Simulation summary

* VZn13 (C2/m): DFT (r2SCAN) states at the Fermi level 0.26 per eV per atom
* cubic UIr$_2$Zn$_{20}$ (Fd$\bar{3}$m, No. 227): DFT (r2SCAN) states at the Fermi level 0.26 per eV per atom